## B-Nb2O5 (C2/c), interstitial Ar
DD-RSH-CAM results
remark: a lower state may be missing; the carriers may be the host's own; a further charge may be stable; this method missed its lab check
highest stable charge: 4 e
lowest stable charge: 0.00 e

## AlTa<sub>2</sub>C (P6<sub>3</sub>/mmc, #194), fluorine trapped by the tantalum vacancy, F with 3 Al and 1 Ta neighbors, incl. vacancy formation, μ_F from HF with H<sub>2</sub> released, μ_Ta from pure Ta
r2SCAN+rVV10 on rescaled r2SCAN geometries results
remark: not checked against measurements
solution energy (without zero-point energy): 2.89 eV
solution energy (with zero-point energy from r2SCAN): 2.83 eV

## *CH<sub>3</sub>CH<sub>2</sub>I → *CH<sub>3</sub>CHI + *H on Rh(111) predosed with chlorine to 6.0 atoms nm⁻², simulation cell of 1.01 nm² in the surface plane
optB88-vdW//rev-vdW-DF2 results
remark: the same calculation in rev-vdW-DF2 missed its lab check on clean surfaces' barriers; any barrier to entering the layer is left out
energy of the transition state relative to the gas-phase reactant: -0.04 eV

## baddeleyite (zirconium oxide), (C<sub>O</sub>–Al<sub>Zr</sub>) defect complex, minimum-energy configuration at every charge state
r2SCAN meta-GGA results
remark: the supercell may bias an open shell's anisotropy; not checked against measurements
lowest principal value of the elastic dipole (positive if it expands the crystal) (charge +2, Fermi level at the valence band top): -3.3 eV
middle principal value of the elastic dipole (positive if it expands the crystal) (charge +2, Fermi level at the valence band top): 0.3 eV
highest principal value of the elastic dipole (positive if it expands the crystal) (charge +2, Fermi level at the valence band top): 7.9 eV

## (Ba, W):Hf<sub>0.5</sub>Zr<sub>0.5</sub>O<sub>2</sub>, antipolar orthorhombic Pbca, Ba/(all cations) = 3.12%, W/(all cations) = 3.12%, zero external stress, random alloy modelled by one Hf<sub>15</sub>Zr<sub>15</sub>BaWO<sub>64</sub> SQS
HSE06 on r2SCAN+rVV10 geometries results
remark: not checked against measurements
calculated band gap (counting any defect levels): 3.50 eV

## a-InGaZnO (In:Ga:Zn = 2:1:3), O atom (bonded to 1 In, 2 Ga and 1 Zn; 2.94 Å from the defect) at interstitial H (charge +1; as a hydroxyl; nearest metals Zn at 2.4 Å, Zn at 2.5 Å, In at 2.5 Å, Ga at 2.7 Å and In at 2.7 Å)
r2SCAN meta-GGA results
remark: such values missed their lab check; a learned potential made the glass; includes a lasting rearrangement of the glass
quadrupole coupling C_Q of ¹⁷O: 2.26 MHz
field-gradient asymmetry η: 0.63

## clean Cu(100) surface after uptake of 15.8 S atoms/nm², lateral cell area of 1.01 nm²
r2SCAN+rVV10 results
remark: a rebuilt layer, which a real surface needn't reach
mean Bader charge before the modification (lifted surface Cu bonded to 3 S of the added atoms): -0.02 e
mean Bader charge after the modification (lifted surface Cu bonded to 3 S of the added atoms): 0.48 e
mean length of the intact back bonds to Cu before the modification (lifted surface Cu bonded to 3 S of the added atoms): 2.518 Å
mean length of the intact back bonds to Cu after the modification (lifted surface Cu bonded to 3 S of the added atoms): 2.534 Å

## tetragonal PbZr<sub>0.5</sub>Ti<sub>0.5</sub>O<sub>3</sub>(001) thin film (space group P4mm) with gold (001) top and bottom electrodes shorted together, 16 cation planes thick, ending in (Zr,Ti)O2 below and PbO above, ordered alloy, fcc Au strained to fit the film, abrupt single-domain model
LDA on r2SCAN+rVV10 geometries results
remark: not checked against measurements; sensitive to the k-mesh; such voltages were far off in lab checks, mostly with the wrong sign
built-in voltage (top electron barrier minus bottom, at zero displacement field): 0.33 V

## gaseous MoCl2(CO)3, name: tricarbonyldichloromolybdenum
binary-encounter-Bethe (BEB) theory on G0W0 levels//ωB97X-D3(BJ) results
remark: not checked against measurements; a ground state's spin is unsure
electron-impact ionization rate coefficient (Maxwellian electrons, kT = 2 eV): 5.8e-16 m³/s
electron-impact ionization rate coefficient (Maxwellian electrons, kT = 3 eV): 4.3e-15 m³/s
electron-impact ionization rate coefficient (Maxwellian electrons, kT = 5 eV): 2.7e-14 m³/s
electron-impact ionization rate coefficient (Maxwellian electrons, kT = 10 eV): 1.4e-13 m³/s

## amorphous Ga-Zn oxide (Ga:Zn = 5:1), Ga atom (bonded to 5 O; 3.01 Å from the defect) at an O vacancy holding two H (charge 0; as two H on metals; the missing O was bonded to 3 Ga; nearest metals Ga at 1.9 Å, Ga at 2.1 Å, Ga at 2.6 Å, Ga at 3.0 Å and Ga at 3.4 Å)
LAK on r2SCAN geometries results
remark: such values missed their lab check; a learned potential made the glass
quadrupole coupling C_Q of ⁷¹Ga: 25.9 MHz

## (101)-oriented alpha-cristobalite SiO<sub>2</sub> with a silanol number of 4.9 OH/nm2 (all single silanols), reaction O-H* + GaCl3 → O-GaCl2* + HCl (first ligand exchange), periodic cell with a 1.63 nm² cross section
rev-vdW-DF2//r2SCAN+rVV10 results
remark: not checked against measurements
adsorption energy before reaction (negative if bound): -1.13 eV
reaction energy (from the separated reactants to the separated products): -0.38 eV
reaction energy (from the separated reactants to the adsorbed products, before desorption): -0.74 eV
desorption energy of the gaseous product: 0.36 eV

## silicon, (Ge<sub>Si</sub>–Au<sub>Si</sub>) defect complex, charge +1, spin 1, about Cs symmetry, nucleus: Si with 3 Si at 2.34 to 2.37 Å and 1 Au at 2.43 Å, 2.43 Å from the atom with the most spin, mean of 2 alike
PBEsol on HSE06 geometries results
remark: the ground state is unsure; the isotropic part lacks core polarization
isotropic ²⁹Si hyperfine coupling a: -28.4 MHz
axial ²⁹Si hyperfine coupling b (A∥ = a + 2b): -11.0 MHz

## bixbyite In2O3 (Ia-3), Pd on In's site, charge 0, spin 1/2, on the In site with 6 O at a mean 2.18 Å, about Ci symmetry, nucleus: In with 6 O at 2.14 to 2.24 Å, 3.35 Å from the atom with the most spin, mean of 2 alike, the lower in axial coupling's size of 2 such
r2SCAN on HSE06 geometries results
quadrupole coupling eQVzz/h of ¹¹⁵In: 141 MHz
net spin on the atom (in its Voronoi cell): -0.001 electrons

## In-P bond breaking by OH⁻(aq) in InP modeled as an In(OH)<sub>2</sub>(H<sub>2</sub>O)-PH<sub>2</sub> cluster, reactants plus 3 explicit H2O, etchant conc. 1 M, hydrolysis route
ωB97M-V/C-PCM//B3LYP-D4 results
remark: this method missed its lab check; the metal has fewer neighbors than in many solids, so may react far more easily than its film; the metal may hold too few waters; ωB97M-V's barriers on metals are below measured ones
Gibbs energy barrier at 25 °C (largest rise from the reactants or any minimum reached first): 108.3 kJ/mol
log10 of the Eyring rate per bond in s⁻¹ (25 °C, 1 mol/L of etchant): -6.2

## Sn impurity at the hcp Ru (11-22)[1-100] symmetric tilt GB, Ru-site substitution, solute areal density 1.06 nm⁻²
PBEsol + Landauer transport results
remark: the same calculation in r2SCAN missed its lab check on pure metals' clean boundaries; may not be converged
specific resistance added to the clean boundary's: 0.108 fΩ m²
specific resistance: 0.502 fΩ m²
mean electron reflection probability: 45.6 %
Landauer conductance per area: 0.9092 ×10¹⁵ S/m²

## 4H-silicon carbide, (Ga<sub>Si</sub>–Be<sub>Si</sub>) defect complex, minimum-energy configuration at every charge state
HSE06 hybrid DFT results
remark: the spin is unsure; not checked against measurements
lowest principal value of the elastic dipole (positive if it expands the crystal) (charge -1, Fermi level at the valence band top): -5.8 eV
middle principal value of the elastic dipole (positive if it expands the crystal) (charge -1, Fermi level at the valence band top): 9.0 eV
highest principal value of the elastic dipole (positive if it expands the crystal) (charge -1, Fermi level at the valence band top): 13.0 eV

## the reactant complex of the gas-phase oxidative addition Rh(Me-amd)(CO) + CH3CH2I → Rh(Me-amd)(C2H5)I(CO), singlet; Me-amd: N,N'-dimethylacetamidinate
ωB97X-D3(BJ) results
C-I distance (bond that the reaction breaks): 2.14 Å
C-I Mayer bond order (bond that the reaction breaks): 0.99
Rh-C distance (bond that the reaction forms): 3.59 Å
Rh-C Mayer bond order (bond that the reaction forms): 0.00
Rh-I distance (bond that the reaction forms): 2.59 Å
Rh-I Mayer bond order (bond that the reaction forms): 0.58

## BAs (F-43m), Fe on B's site at the As core of the 30° Shockley partial, Burgers vector 1/6⟨112⟩, line along ⟨110⟩, glide plane (111), core structure: glide set, with its core atoms paired along the line, one defect per 13.5 Å of line
HSE06 on r2SCAN geometries results
remark: the same calculation in r2SCAN missed its lab check in Si; the core shifts or is rebuilt, so it depends on the defects' spacing
binding energy to the dislocation (positive if they attract, charge 0): 1.27 eV

## CH<sub>3</sub>C(CH<sub>2</sub>)(CH<sub>3</sub>)N adsorbed on the Si-terminated TaSi<sub>2</sub>(10-12) surface precovered with 15.7 Si atoms/nm², simulation cell of 1.53 nm² in the surface plane
rev-vdW-DF2 results
remark: this method missed its lab check on clean surfaces; the layer rearranges into a lower form than its reference; the layer has a lower arrangement that the search missed; the layer is metastable
formation energy (against CH4(g), NH3(g) and H2(g)): 1.53 eV

## AlCl₃ adsorbed on θ-CuAl₂(101) (Al/Cu-terminated)
r2SCAN+rVV10//rev-vdW-DF2 results
remark: the same calculation in rev-vdW-DF2 missed its lab check
adsorption energy (negative if bound): -1.78 eV
formation energy (against Al(s), HCl(g) and H2(g)): -4.90 eV

## bare Ti(0001), ordered monolayer of the amine C6H7N (R-NH2 → RNH2*, R = phenyl), 4.49 molecules per nm², 2 per cell
optB88-vdW on rev-vdW-DF2 geometries results
remark: not checked against measurements; r2SCAN+rVV10's magnetism here may be an artefact; not every molecule is bonded to the surface; a ring has leant over, and binds through its carbons; without spin, though the layer may be magnetic
reaction energy per molecule (from the uncoated surface and the gas, negative if favourable): -2.14 eV

## amorphous In-Ga-O with In:Ga = 1:5, Ga atom (bonded to 5 O at 1.83 to 2.26 Å), pristine, quenched model 6
LAK on r2SCAN geometries results
remark: such values missed their lab check; a learned potential made the glass
quadrupole coupling C_Q of ⁷¹Ga: 23.7 MHz

## rutile GeO<sub>2</sub> (P42/mnm) with a 2.08% W fraction on the Ge sublattice (7.5×10²⁰ cm⁻³), periodic array of neutral dopants, at the undoped r2SCAN lattice, a competing form, site symmetry mmm
r2SCAN meta-GGA results
remark: not checked against measurements
energy relative to the preferred form with site symmetry mmm: 0.210 eV
mean nearest-neighbor distance of W: 1.963 Å
shortest nearest-neighbor distance of W: 1.944 Å
longest nearest-neighbor distance of W: 1.972 Å
displacement of W from the lattice site: 0.00 Å
magnetic moment per dopant: 0.21 μB

## clean Pd(111) surface after uptake of 22.9 O atoms/nm², lateral cell area of 0.79 nm²
r2SCAN+rVV10 results
remark: a rebuilt layer, which a real surface needn't reach; from a provisional projection; its electronic state is in doubt; r2SCAN+rVV10's magnetism here may be an artefact
mean O-Pd ICOHP (added O bonded to 3 Pd): -3.27 eV
mean O-Pd bond order ICOBI (added O bonded to 3 Pd): 0.46

## Pt(MeCp)Me3 on bare W(110), associative (non-dissociative) adsorption at 0.88 nm⁻²
rev-vdW-DF2 results
remark: partly dissociated, with a bond stretched by over 18%; at best metastable, as a reacted form is lower in r2SCAN+rVV10
shortest bond from adsorbate Pt to surface W: 2.61 Å

## polar orthorhombic (Pca21) ZrO<sub>2</sub> with Mg on 6.25% of the cation sites and compensating vacancies on 3.12% of the O sites, (001)-oriented film at 0% biaxial strain, single Zr<sub>30</sub>Mg<sub>2</sub>O<sub>62</sub> special quasirandom structure, lowest unconstrained polarization-switching path found for 32 formula units
DFT (PBEsol) results
remark: not checked against measurements; the polar phase is strongly distorted; its saddle is one of uniform reversal
switching barrier: 12.2 meV per formula unit

## unsupported (100) nanosheet comprising 6 cationic layers of orthorhombic Pca21-HfO<sub>2</sub>, polar axis [001], H<sub>2</sub>O-covered surfaces (1 H<sub>2</sub>O/25 Å² each)
r2SCAN+rVV10 results
remark: this method missed its lab check; the bare film is only metastable
energy change from the bare film (per H2O taken up, negative if favorable): -2.191 eV

## unsupported (011) nanosheet comprising 8 cationic layers of orthorhombic Pca21-Hf<sub>0.5</sub>Zr<sub>0.5</sub>O<sub>2</sub>, c-axis polarization, alternating hafnium and zirconium planes, uptake of 1 NH<sub>2</sub>⁻ per 37 Å² on the positive face and as many H⁺ on the negative face
one-shot HSE06 on r2SCAN+rVV10 orbitals and geometries results
remark: not checked against measurements; the bare film is only metastable; sensitive to the arrangement of H
change in ionisation energy from the bare film (from the bulk band edge, mean of both faces): 0.37 eV

## otherwise unpassivated Ge(001)-(2×1), reaction SiH2CH3* → SiH(CH3)* + H* (decomposition of an adsorbed fragment; the group's H moves to a surface Ge atom that is two bonds from its site, and its Si atom bonds to a surface Ge atom that is two bonds from its site) at the two atoms of one dimer (Ge-SiH2CH3 and Ge-H), 2.56 nm² slab cell
transition-state theory on rev-vdW-DF2//r2SCAN+rVV10 results
remark: r2SCAN+rVV10 missed its lab check on barriers; may be too high, as neighbouring dimers tilt alike at a saddle
log10 of the rate constant of crossing the barrier in s⁻¹ (300 °C): 4.3
log10 of the rate constant of crossing the barrier in s⁻¹ (400 °C): 5.4
log10 of the rate constant of crossing the barrier in s⁻¹ (500 °C): 6.3

## o-Hf<sub>0.5</sub>Zr<sub>0.5</sub>O<sub>2</sub>(100) on a-SiO<sub>2</sub>, Si atom (bonded to 3 O at 1.74 to 1.93 Å; 3.2 Å from the defect's centre; 1.1 Å into the amorphous SiO2 from the interface) at an O vacancy with 2 La in place of Hf and Zr beside it (charge -2; 0.8 Å into the orthorhombic Hf0.5Zr0.5O2 from the interface) in a stack
HSE06 ΔSCF results
remark: atoms' shifts narrowly missed their lab check; one small model of the interface; the alloy is an ordered stand-in; the frozen core made Si's shifts 12% too large in test molecules
core-level Si 2p binding-energy shift (relative to the mean line inside the amorphous SiO2 without the defect): -2.35 eV

## amorphous phase of MgSiO<sub>3</sub>, reaction Mg-O + NH3 → Mg-NH2 + H-O of one molecule with one Mg-O bond, at one 1.91 Å bond picked for a low transition state, with the attacked Mg bonded to 5 O, and the leaving O to 1 Si and 2 Mg at angles of 88° and 170° to the bond, at the transition state
r2SCAN+rVV10 results
remark: a learned potential made the glass; other bonds change too; the attacked bond doesn't fully break
imaginary wavenumber with the rest of the glass held still: 385 cm-1
distance from the attacked Mg to the leaving O: 2.24 Å
distance from the attacked Mg to the molecule's N: 2.17 Å
distance from the molecule's N to the transferred H: 1.76 Å
distance from the leaving O to the transferred H: 0.98 Å

## a Ga vacancy near the interface of pseudomorphic In0.5Ga0.5As on InP(001), 5.2 Å into the In0.5Ga0.5As from interface 1, at a site bonded to 4 As
HSE06 hybrid DFT results
remark: one site in one model; one charge is only metastable; the defect moves or rebonds away from this site; not converged with the cell's size; this method missed its lab check; includes rebonding
vertical level above valence band of In0.5Ga0.5As (charge +2 to +1): 0.06 eV
relaxation energy after the vertical transition (charge +2 to +1): 0.57 eV
mass-weighted displacement ΔQ between the charge states (+2/+1): 33.1 amu^½ Å